First-principles data

## amorphous InGaZnO4, In atom (bonded to 5 O; 3.14 Å from the defect) at an O vacancy holding one H (charge -1; as H on metal; the missing O was bonded to 1 Ga and 3 Zn; nearest metals Zn at 1.8 Å, Zn at 1.9 Å, Zn at 2.0 Å, Ga at 3.0 Å and In at 3.3 Å)
HSE06 on r²SCAN geometries results
remark: such values missed their lab check, which had only other elements; a learned potential made the glass; it may ionize in a larger cell; metals trap two of the electrons, and in HSE06 such forms are almost never as stable as charge +1; the sign means little, as η is near 1
¹¹⁵In NQCC (C_Q): 92 MHz